With HSE12s, we obtain for CdZn2Bi2 (P-3m1) a DOS within ~0.2 eV of E_F of 0.241 states/eV per atom.

With DFT-HSE06, we obtain for Ge2 W1 (I4/mmm, tetragonal) a DOS within ~0.2 eV of E_F of 0.107 states/eV per atom.

Calculations on Ni2 Sc2 Zn1 (Immm, orthorhombic) with DFT-PBEsol yield a DOS within ~0.2 eV of E_F of 0.640 states/eV per atom.

With DFT-PBEsol, we obtain for ordered Hf0.2Ti0.8C (R-3m, rhombohedral) (uniaxially strained by +3% along [11-20]) a DOS within ~0.2 eV of E_F of 0.157 states/eV per atom, a strain energy E_s of 12.33 meV/atom and a tension-positive uniaxial stress of 12.47 GPa.

With SCAN+rVV10, we obtain for Hf4C2AsS (P-6m2) a DOS within ~0.2 eV of E_F of 0.323 states/eV per atom.

Calculations on As2 Ce1 Ru2 (I4/mmm, tetragonal) (in the CeRu2P2 lattice) with DFT (LDA) yield a DOS within ~0.2 eV of E_F of 0.853 states/eV per atom.

Calculations on Co1 Ni5 (P-62m, hexagonal) ((0001)-plane biaxial strain: +2%) with DFT-PBEsol yield a DOS within ~0.2 eV of E_F of 1.573 states/eV per atom, a spin polarization around the Fermi energy of -79.64 %, a largest local magnetic moment (spin contribution) of 1.806 μB, a strain energy E_s of 10.51 meV/atom and a mean biaxial stress (tension positive) of 7.896 GPa.

Calculations on BaSbAs (P21/m) (-0.5% uniaxial strain along [001]) with DFT-r2SCAN (remark: doubtful) yield a DOS within ~0.2 eV of E_F of 0.292 states/eV per atom.

With DFT-r2SCAN, we obtain for B3 V1 (R-3m, rhombohedral) (uniaxially strained by +0.8% along [1-100]) a DOS within ~0.2 eV of E_F of 0.155 states/eV per atom, a strain energy E_s of 0.813 meV/atom and a tension-positive uniaxial stress of 4.331 GPa.

With rVV10, we obtain for Co1 Se2 Zn1 (P-4m2, tetragonal) (remark: not the ground state) a DOS within ~0.2 eV of E_F of 0.587 states/eV per atom, a mean carrier speed at the Fermi energy of 2.494 10⁵ m/s, a spin polarization around the Fermi energy of -3.83 %, a modulus of rigidity (Hill average) of 13.49 GPa, a Hill-averaged Young's modulus of 34.47 GPa and an elastic modulus C11 of 65.92 GPa.

Calculations on Ag2 Ba1 Mn1 Se4 (I222, orthorhombic) (in the BaAg2MnS4 lattice) with MS1 yield a DOS within ~0.2 eV of E_F of 0.278 states/eV per atom, a spin polarization around the Fermi energy of 56.23 % and a largest local magnetic moment (spin contribution) of 3.379 μB.

Calculations on Al3 Ni1 Pt2 (P-4m2, tetragonal) (pressurized to 4 GPa) with v2-sregTM yield a DOS within ~0.2 eV of E_F of 0.487 states/eV per atom.